InGaZnO4 (amorphous, low density, 5.53 g/cm³), O atom (bonded to 2 In and 1 Ga; 2.65 Å from the defect) at an O vacancy (charge +2; the missing O was bonded to 2 In and 1 Ga; nearest metals In at 2.4 Å, In at 2.5 Å, Ga at 2.9 Å, Ga at 3.0 Å and Zn at 3.1 Å) by r2SCAN (remark: such values missed their lab check; a learned potential made the glass) → quadrupole coupling C_Q of ¹⁷O 4.91 MHz, field-gradient asymmetry η 0.27
second transition state in the aqueous cleavage of the Si-O bond of Si(OSiH3)2(OH)-OSiH3 (a cluster model of SiO2) by water (helped by acetic acid), 3 further explicit waters, etchant at 1 mol/L, associative path; at this point: Si-O breaks and 2 H transfers by B3LYP-D4/C-PCM → Si-O distance (bond to the leaving group) 1.926 Å, magnitude of the imaginary frequency 356 cm-1
O interstitial in an amorphous Ga-Zn mixed oxide (Ga:Zn = 1:1 by moles of metal), local structure when q = 0: peroxide unit, O–Ga/O–Zn = 1.91/2.00 Å for one O and 1.89/2.32 Å for the other, EC − EF = 0, energy referred to ½O2 by HSE06 (relaxed in HSE06) (remark: a learned potential made the glass; not checked against measurements, and a related check on crystals missed; one site in one model) → formation energy (charge 0) 0.92 eV, formation energy (charge -2) -2.05 eV
gas-phase reaction SiCl(OiPr)3 → Si(OiPr)3 + Cl by a collision-limit estimate on PBE0-D3(BJ) (remark: not checked against measurements) → log10 of an upper bound on the high-pressure rate constant in s⁻¹ (200 °C) -37.0, log10 of an upper bound on the high-pressure rate constant in s⁻¹ (300 °C) -27.5, log10 of an upper bound on the high-pressure rate constant in s⁻¹ (400 °C) -20.8
Al(C2H5)Cl2* → AlCl2* + C2H5* on Al/Ir-terminated IrAl(110) by harmonic transition-state theory on r2SCAN+rVV10//rev-vdW-DF2 (remark: the same calculation in rev-vdW-DF2 missed its lab check on barriers; an earlier saddle may be higher) → log10 of the forward rate constant in s⁻¹ (200 °C) 10.8, log10 of the forward rate constant in s⁻¹ (300 °C) 11.0, log10 of the forward rate constant in s⁻¹ (400 °C) 11.2, log10 of the backward rate constant in s⁻¹ (300 °C, per site at unit coverages) 8.2, log10 of the reaction probability per collision from the gas (300 °C) 0.0
amorphous HfO2 with 6.7 OH/nm², reaction O-H* + MoO2Cl2 → O-MoO2Cl* + HCl at a full inhibitor layer of acetylacetone (enol) (bound by Hacac + OH* → C5H7O2* + H2O; 3.3 per nm²), in-plane cell area 1.19 nm² by rev-vdW-DF2//r2SCAN+rVV10 (remark: not checked against measurements; from a constrained structure, not a true saddle; one patch of a glass that a learned potential made) → transition-state energy (relative to the separated reactants) 0.46 eV, activation barrier (from the adsorbed state) 1.02 eV, shift of the transition-state energy by the inhibitor (inhibited less uninhibited surface, each at its best site) 1.26 eV
aqueous Ge–Ge bond scission in the Ge model cluster Ge(GeH3)2(OH)–GeH3 by HF, direct reaction in 1 M etchant without forming an adduct, 3 extra explicit solvent waters by B3LYP-D4/C-PCM (remark: this method missed its lab check; ωB97M-V's barriers for Ge and SiGe are far above those from measured etch rates) → Gibbs energy rise at 25 °C (between the two points that set ωB97M-V's barrier) 142.0 kJ/mol
an N dangling bond (backed by three Ga) near the interface of Al2O3 on GaN(0001), 1.1 Å into the GaN from interface 2, the N face, (000-1), of GaN against Al2O3, total charge 0, reaction: among the atoms of N• + H2, a step that breaks N-H and forms N-H by r2SCAN (remark: one path at one site in one model; a more direct path may be much lower; not checked against measurements) → forward barrier 0.54 eV, reverse barrier 0.54 eV
t-phase (P42/nmc) Hf0.5Zr0.5O2 with Si dopants on 6.25% of cation sites and non-charge-compensating vacancies on 3.12% of O sites, fully relaxed Hf15Zr15Si2O62 supercell, one special quasi-random structure by r2SCAN+rVV10 (remark: this method missed its lab check; the tetragonal cell is distorted, and is tetragonal only on average) → mean static permittivity (at fixed strain) 33.5, lowest principal static permittivity (at fixed strain) 19.0, middle principal static permittivity (at fixed strain) 34.8, highest principal static permittivity (at fixed strain) 46.8
complex of one oxygen vacancy and added NH near the boundary between an amorphous SiO2 film and the underlying amorphous InGaZnO4 (atomistic model 2), a-InGaZnO4 side of interface 1, d = 1.2 Å by HSE06 (remark: one site in one model) → net spin moment (charge state 0) 0.00 μB
otherwise H-covered Ge(110), reaction SiHCl3(g) → SiHCl2* + Cl* (dissociative adsorption) at two bonded surface atoms (bare Ge and bare Ge), 1.36 nm² cell by rev-vdW-DF2//r2SCAN+rVV10 (remark: not checked against measurements) → adsorption energy before reaction (negative if bound) -0.32 eV, reaction energy (from the separated reactants to the product) -1.24 eV
sinoite (Si2N2O), boron-vacancy pair (BSi–VN), charge -1, spin 1/2, about C1 symmetry, nucleus: Si with 1 O at 1.62 Å and 3 N at 1.73 to 1.74 Å, 2.91 Å from the atom with the most spin by DD-PBE0 on HSE06 geometries (remark: this charge is never the stable one; the isotropic part lacks core polarization) → isotropic ²⁹Si hyperfine coupling a -34.0 MHz, axial ²⁹Si hyperfine coupling b (A∥ = a + 2b) -1.85 MHz
cubic W in Im-3m, No. 229, substitutional Ag on the W site at the 1/2⟨111⟩ screw dislocation, b = 1/2⟨111⟩, line direction ⟨111⟩, defect spacing of 8.2 Å along the line by PBEsol → distance from Ag to its nearest atom (in the bulk) 2.77 Å, Löwdin charge of Ag (in the bulk) 0.62 e
CH3C(C)(CH3)NH2* dissociation into CH3C(C)CH3* and NH2* on Rh(111) by harmonic transition-state theory on optB88-vdW//rev-vdW-DF2 (remark: the same calculation in rev-vdW-DF2 missed its lab check on barriers) → log10 of the forward rate constant in s⁻¹ (200 °C) 5.5, log10 of the forward rate constant in s⁻¹ (300 °C) 7.2, log10 of the forward rate constant in s⁻¹ (400 °C) 8.3, log10 of the backward rate constant in s⁻¹ (300 °C, per site at unit coverages) 3.7
CHNH* → CH* + NH* on Al/Ni-terminated NiAl(110) by harmonic transition-state theory on r2SCAN+rVV10//rev-vdW-DF2 (remark: the same calculation in rev-vdW-DF2 missed its lab check on barriers) → log10 of the forward rate constant in s⁻¹ (200 °C) 3.8, log10 of the forward rate constant in s⁻¹ (300 °C) 5.4, log10 of the forward rate constant in s⁻¹ (400 °C) 6.6, log10 of the backward rate constant in s⁻¹ (300 °C, per site at unit coverages) 1.6
reactant complex of the gas-phase oxidative addition Ir(C2H4)(acac) + NH3 → IrH(C2H4)(acac)(NH2), singlet; acac: acetylacetonate by PBE0-D3(BJ)//ωB97X-D3(BJ) (remark: not checked against measurements) → enthalpy at 298 K relative to the separated reactants -181.8 kJ/mol
clean GaAs(001)(2×4)-β2, reaction H2S(g) → SH* + H* (dissociative adsorption) at the two atoms of one dimer (bare As and bare As), first-layer dimer, supercell area 2.55 nm² by RPBE//r2SCAN+rVV10 (remark: r2SCAN+rVV10 missed its lab check on barriers; the saddle may be that of another motion) → activation barrier (from an intermediate) 1.41 eV, transition-state energy (relative to the separated reactants) 0.99 eV, reverse barrier (from an intermediate) 0.90 eV
gas-phase dissociative ionization e⁻ + AuMe(CO) → Au(CO)⁺ + CH3 + 2 e⁻ by ωB97M-V//ωB97X-D3(BJ) (remark: not checked against measurements) → thermochemical threshold energy at 0 K 10.82 eV
amorphous Al2O3 with 7.2 OH/nm², reaction O-H* + AlMe2(OiPr) → O-AlMe(OiPr)* + CH4 (AlMe2(OiPr) = isopropoxodimethylaluminium) at a full inhibitor layer of (dimethylamino)trimethylsilane (bound by SiMe3(NMe2) + H* → SiC3H9* + C2H7N; 2.7 per nm²), in-plane cell area 1.11 nm² by rev-vdW-DF2//r2SCAN+rVV10 (remark: not checked against measurements; one patch of a glass that a learned potential made; the slab has a lower form) → transition-state energy (relative to the separated reactants) 0.19 eV, activation barrier (from the adsorbed state) 1.22 eV, shift of the transition-state energy by the inhibitor (inhibited less uninhibited surface, each at its best site) 1.79 eV, reaction energy (from the separated reactants to the adsorbed products) -1.94 eV, reaction energy (from the separated reactants to the separated products) -1.82 eV
Br–Rh pair (neutral atoms, isolated), lowest electronic state found, relative to the separated-atom limit by scalar-relativistic PBE0 (remark: not checked against measurements) → interaction energy (1.5 Å apart) 14.78 eV, interaction energy (1.6 Å apart) 7.987 eV, interaction energy (1.8 Å apart) 0.849 eV, interaction energy (2 Å apart) -1.947 eV, interaction energy (2.2 Å apart) -2.986 eV
reaction Co(acac)2(g) + 11 H2(g) → Co(s) + 2 CH3CHCH2(g) + 4 CH4(g) + 4 H2O(g), acac: acetylacetonate by ωB97M(2) with measured sublimation enthalpies (remark: the same calculation in ωB97M-V missed its lab check) → reaction enthalpy at 298 K -4.91 eV
gas-phase reaction HfCpBr3 → HfCpBr2 + Br by ωB97M-V//PBE0-D3(BJ) (remark: not checked against measurements) → bond dissociation enthalpy at 298 K 408.8 kJ/mol, Gibbs energy of reaction at 298 K and 1 bar 368 kJ/mol, Gibbs energy of reaction at 500 K and 1 bar 340 kJ/mol, Gibbs energy of reaction at 700 K and 1 bar 312 kJ/mol
amorphous Si3N4 with 4.3 NH2 and 4.3 NH per nm², reaction [C2F3O2]* + HfCl4 → Cl* + [C2F3O2]HfCl3 at a full inhibitor layer of CF3COOH (bound by CF3COOH + NH2* → C2O2F3* + NH3; 3.4 per nm²), less one molecule per cell,, 1.16 nm² cell, gas at 10 Pa by transition-state theory on HSE06-D3(BJ)//r2SCAN+rVV10 (remark: not checked against measurements; its edge-sharing tetrahedra may be unusually reactive; one patch of a glass that a learned potential made; the slab has a lower form; with estimated vibrations) → log10 of the net rate per site in s⁻¹, ignoring competing reactions (150 °C) -12.1, log10 of the net rate per site in s⁻¹, ignoring competing reactions (250 °C) -10.0, log10 of the net rate per site in s⁻¹, ignoring competing reactions (350 °C) -8.6
second transition state in the aqueous oxidation of the Ge-Si bond of Ge(OH)3-SiH3 (a cluster model of SiGe) by peracetic acid, 3 further explicit waters, etchant at 1 mol/L, multistep oxidation; at this point: H transfer by ωB97M-V/SMD//B3LYP-D4 → Ge-Si Wiberg bond order (bond to the leaving group) 0.82, intrinsic atomic orbital charge on the central Ge 1.24 e, intrinsic atomic orbital charge on the leaving Si 0.61 e